With PBE, we obtain for β-cesium chromium trichloride (0 1 0) (14.2 Å thick) (remark: not the ground state; doubtful: it includes the strain energy of another functional's geometry) a γ_surf of 0.2 J/m2.
Calculations on SnGe2SSe2 (11-20) (P3m1) (7.9 Å thick) with HSE03 yield a calculated smallest direct gap of 1.217 eV.
With MACE-MPA-0 (machine-learned potential), we obtain for HfNbVTiO8 (Pmmm) (remark: doubtful: the cell and its end members may not have kept one structure) an energy relative to the composition-weighted average of HfNb2TiO8 and HfV2TiO8 in their Pmmm forms of -71.84 meV per atom.
With PBE, we obtain for the (010) surface of MoGe2 (Pnma) (3.5 Å film) a density of states within about 0.2 eV of the Fermi energy of 0.696 states/eV per atom.
With HSE06@PBE, we obtain for BiSb3S2Te4 (Cm) a calculated band-gap energy of 0.7 eV.
Calculations on wurtzite aluminum phosphide (11-20) (13.5 Å thick) with r²SCAN yield a calculated smallest direct gap of 2.293 eV. In the lab, bulk AlP (zincblende, F-43m) shows a smallest direct gap of 3.62 eV (298 K).
Calculations on ordered Sc0.5In0.5N (1 1 0) (P4/mmm) (4.6 Å thick) with LDA (remark: doubtful: the gap is so narrow that the bands may be crossed or inverted) yield a calculated band-gap energy of 0.1 eV.
With PBEsol, we obtain for ordered Na0.5Li0.5H2N (0 1 0) (Fdd2) (6.3 Å thick) a height difference between the highest and lowest nuclei in the film of 6.666 Å and a minimum distance between any two atoms of 1.030 Å.
With PBE, we obtain for RbLi2Au3 (P-3m1) a K_0 of 27 GPa.
With PET-OMat-S (machine-learned potential), we obtain for CSi2 (11-20) (P3m1) (8.0 Å thick) a γ_surf of 1.3 J/m2.
Calculations on a neutral vacant nitrogen site (VN) (site 6 of 6) in GaIn5N6 (P3m1) (pure-element reservoirs, 36-atom supercell) with PBE yield an E_f of 1.7 eV.
With RPBE, we obtain for ordered HfSn0.5Si0.25Ge0.25O4 (P-4m2) (remark: doubtful: it includes the strain energy of another functional's geometry) an energy relative to the composition-weighted average of Hf2SnSiO8 and Hf2SnGeO8 in their I-4m2 forms of 1.437 meV per atom.
Calculations on η2-AlCu (1 0 0) (C2/m) (6.0 Å thick) with PBE yield a γ_surf of 1.3 J/m2.
With r²SCAN, we obtain for cubic gallium antimonide (1 1 0) (6.6 Å thick) an electron affinity (EA) of 4.6 eV. When it is measured, the electron affinity is 4.06 eV (single crystal, (110) face, photoelectric threshold minus gap).
Calculations on a neutral vacant lanthanum site (VLa) in LaPd2Zn (P63/mmc) (pure-element reservoirs, 32-atom supercell) with PBEsol yield an E_f of 4.0 eV.
With HSE06@PBE, we obtain for a nanosheet of ordered Sn0.75Si0.25S2 (C2/m) (2-layer) an electron affinity (EA) of 5.1 eV.